Calculated properties

| Crystal | Space group | Method | Remark | Magnetic moment [μB per atom] |
|---|---|---|---|---|
| NaTaO2 | R3m | r²SCAN | - | 0.00 |
| MgLiH₃ | R3̄ | r²SCAN | - | 0.00 |
| Ti6RhIn | Pm-3 | GGA-PBE | - | 0.00 |
| AgAl3S5 | P21 | r2SCAN+rVV10 | - | 0.00 |
| MnSrAsF | P4/nmm | r²SCAN | - | 0.00 |
| beryllium antimonide | Ia3̄ | r²SCAN | - | 0.00 |
| Al₃PtHf₂ | P6₃/mmc | r²SCAN | the magnetic order is undecided | 0.10 |
| CuPdLa | P6₃/mmc | r²SCAN | - | 0.00 |
| calcium imide | Cmcm | GGA-PBE | - | 0.00 |
| CuSiO₆H₆ | P1 | r2SCAN+rVV10 | the magnetic order is undecided | 0.07 |
| Sc₂CeSi₂H | I4/mmm | r²SCAN | - | 0.14 |
| Cs2LiIrF6 | Fm-3m | r²SCAN | - | 0.00 |
| VRh3Ge2 | P21/m | r²SCAN | - | 0.00 |
| VLiF₃ | R3c | r²SCAN | - | 0.60 |
| (NS2F4)(AsF6) | P1 | r2SCAN+D4 | - | 0.00 |
| Cs₂GeI₆ | Fm3̄m | r2SCAN+rVV10 | - | 0.00 |
| Co2TeO6 | P42/mnm | r2SCAN+rVV10 | - | 0.00 |
| CoTiVS4 | Imma | r²SCAN | - | 0.00 |
| HoMgCu2Al2 | C2221 | r²SCAN | 4f moments left out | 0.00 |
| V₂Zn₂Cu₃O₁₀ | P3̄m1 | r²SCAN | - | 0.00 |
| VFe₃O₆ | Ima2 | r2SCAN+U | - | 0.00 |
| Hf3N4 | Pnma | r²SCAN | - | 0.00 |
| Ra3Al2O6 | P-1 | r²SCAN | - | 0.00 |
| bismuth oxyselenide | I4/mmm | GGA-PBE | - | 0.00 |
| Na₂Tl₄C₃O₉ | Cm | r²SCAN | - | 0.00 |
| manganous sulfate | Pmn2₁ | HSE | - | 0.00 |
| Au₂BaKSb₂ | P3̄m1 | r2SCAN+rVV10 | - | 0.00 |
| α-caustic soda | Cmcm | r2SCAN+rVV10 | - | 0.00 |
| Fe₂OF₄ | Ima2 | r2SCAN+U | - | 0.00 |
| OsErSi | Cmcm | r²SCAN | 4f moments left out | 0.00 |
| OsCrCa₂O₆ | R3̄ | r2SCAN+rVV10 | - | 0.00 |
| BeGeF₄ | P2₁/m | r2SCAN+rVV10 | - | 0.00 |